DFT results

r2SCAN meta-GGA gives rhombohedral CoAuS2 (R-3m) (at 600 K) an a-axis κ_ph within one 100 nm crystallite of 11 W/m-K, a phonon thermal conductivity in the b direction inside one 100 nm grain of 11 W/m-K and a c-axis κ_ph within one 100 nm crystallite of 6.3 W/m-K.

r2SCAN meta-GGA gives orthorhombic RhSbS (Pca2_1) (at 300 K) an a-axis κ_ph within one 100 nm crystallite of 8.7 W/m-K, a phonon thermal conductivity in the b direction inside one 100 nm grain of 7.1 W/m-K and a c-axis κ_ph within one 100 nm crystallite of 9.9 W/m-K.